Ni7Cr (space group P4/mmm, No. 123) by DFT-r2SCAN → lowest plasmon excitation energy 11.23 eV
Sn3Zn4AuSr2 (space group P-4m2, No. 115), recoil-free γ-ray resonance absorption by gold-197 by DFT-r2SCAN → nuclear quadrupole splitting of Au -0.81 mm/s, Vzz at the Au nucleus -7.66 ×10²¹ V/m², ηQ(Au) 0.00
CuMnO2 (space group C2/m) by r2SCAN + spin-orbit coupling → manganese orbital moment m_orb for the [1 −0.13 0.52] spin direction -0.018 μ_B, manganese orbital moment m_orb for the [−0.27 1 0.86] spin direction -0.001 μ_B
TaCrYO6 (space group P-31c, No. 163) by r2SCAN + spin-orbit coupling → anisotropy constant K -0.19 MJ/m³, magnetic anisotropy energy (MAE) -0.13 meV per magnetic atom
Rh2CoScC (space group P4/mmm, No. 123) by r2SCAN + spin-orbit coupling → orbital moment of Co for a-axis magnetisation 0.016 μ_B
PdIr2Co (space group R-3m, No. 166), recoil-free γ-ray resonance absorption by iridium-193 by DFT-r2SCAN → nuclear quadrupole splitting of Ir 0.63 mm/s, Vzz at the Ir nucleus 4.11 ×10²¹ V/m², ηQ(Ir) 0.00
Cu3VS4 (100)/TiO2 (112) [I4_1/amd] stack by r2SCAN+rVV10 → ideal work of separation 0.40 J/m2
ZnMgTe2 (space group Cm, No. 8) by r2SCAN+rVV10 → 1D u_rms(Mg) at 298 K 0.138 angstrom, 1D u_rms(Zn) at 298 K 0.135 angstrom, 1D u_rms(Te) at 298 K 0.121 angstrom
FeRuO4 (space group I41md) by r2SCAN + spin-orbit coupling → orbital moment per Fe atom (M ∥ c) 0.018 μ_B, orbital moment per Ru atom (M ∥ c) -0.015 μ_B, orbital moment of Fe for a-axis magnetisation 0.017 μ_B, orbital moment of Ru for a-axis magnetisation -0.010 μ_B
ZrSiS (001)/trigonal SiO2 (01-11) stack by r2SCAN+rVV10 (remark: this method failed a lab check: work of separation) → ideal work of separation 0.37 J/m2
rock-salt LiBr (space group Fm-3m) by LAK → bulk modulus B0 28 GPa; vs experiment: bulk modulus = 23.8 GPa
SnGeTe2 (space group Pnma, No. 62) by HSE06 + spin-orbit coupling → thermoelectric power of the undoped crystal at 600 K -136 μV/K, thermoelectric power of the undoped crystal at 900 K -133 μV/K
LaCoNiP2 (space group I-4m2) by r2SCAN + spin-orbit coupling → orbital moment per La atom (M ∥ c) 0.006 μ_B, orbital moment of La for a-axis magnetisation 0.005 μ_B
IrLa3Sb (space group Pnma, No. 62) by r2SCAN+rVV10 → Vzz at the Ir nucleus 47.2 ×10²¹ V/m², ηQ(Ir) 0.08, abs(CQ) for Ir 931 MHz, highest ν_NQR(Ir) 466 MHz
Co2TiMg (space group Fm-3m, No. 225) by r2SCAN + spin-orbit coupling → anisotropy constant K -0.55 MJ/m³, magnetic anisotropy energy (MAE) -0.091 meV per magnetic atom
PdMnZr2 (space group P4/mmm, No. 123), neutral vacant Mn site, Mn-rich regime by DFT-r2SCAN → defect formation energy (no ionic relaxation) 2.22 eV
AuPtSr (space group Imma, No. 74) by DFT-r2SCAN → Vzz at the Pt nucleus -24.8 ×10²¹ V/m², ηQ(Pt) 0.07
Ga2Ni2Ca (space group I4/mmm, No. 139) by r2SCAN + spin-orbit coupling → anisotropy constant K 0.022 MJ/m³, magnetic anisotropy energy (MAE) 0.0057 meV per magnetic atom
Ir2NiLa (space group R-3m, No. 166) by DFT-r2SCAN → Vzz at the Ir nucleus -25.5 ×10²¹ V/m², ηQ(Ir) 0.08, abs(CQ) for Ir 504 MHz, highest ν_NQR(Ir) 252 MHz
CdPt5P (space group P4/mmm, No. 123) by DFT-r2SCAN → width of the hyperbolic frequency range 0.00 eV
OsRbO3 (space group P6_3/mmc, No. 194) by r2SCAN shifted to the HSE06 gap → n at 589 nm 3.28, Δn(589 nm) 3.791
α-NdB3O6, substitutional Ge on the B site, 8f (0.23, 0.43, 0.08), growth conditions giving the lowest defect formation energy by r2SCAN with HSE06 band edges (remark: further charges may be stable) → energy of formation for net charge +1 with the electron chemical potential at the VBM -1.79 eV
RhLi7O6 (space group R3, No. 146) by DFT-HSE06 → calculated band-gap energy 0.99 eV
ZnMn2CrN (space group P4/mmm, No. 123) by r2SCAN + spin-orbit coupling → orbital moment per Cr atom (M ∥ c) -0.017 μ_B, orbital moment per Mn atom (M ∥ c) 0.008 μ_B, orbital moment of Cr for a-axis magnetisation -0.015 μ_B, orbital moment of Mn for a-axis magnetisation 0.009 μ_B